Within DFT (r2SCAN), tetragonal LaAlO3 (space group I4/mcm) (remark: doubtful: it includes the strain energy of another functional's geometry) is found to have a structural energy difference relative to the Imma form of -0.02 meV atom⁻¹. fluorite-type SiO2 was studied in non-SCC DFTB (tight binding), where its structural energy difference relative to the Imma form equals 1586 meV atom⁻¹. Within DFT-PBEsol, hexagonal YAlO3 is found to have a structural energy difference relative to the Imma form of 83.19 meV atom⁻¹. orthorhombic Mg2SnO4 (space group Pbam) was studied in DFT (LDA) (remark: doubtful: it includes the strain energy of another functional's geometry), where its structural energy difference relative to the Imma form equals 24.56 meV atom⁻¹.